{"compound": "anatase TiO2", "space_group": "I41/amd", "system": "Cr on Ti's site, charge -1, spin 3/2, about D2d symmetry, nucleus: Cr with 6 O at 1.97 to 1.98 Å, part of the defect and with the most spin", "method": "r2SCAN on HSE06 geometries", "remark": "transition-metal guests' couplings missed their lab check; the orbital term is left out, and may be large; in a test radical the isotropic part was over 25% off the all-electron value", "isotropic ⁵³Cr hyperfine coupling a [MHz]": 28.9, "axial ⁵³Cr hyperfine coupling b (A∥ = a + 2b) [MHz]": -0.23}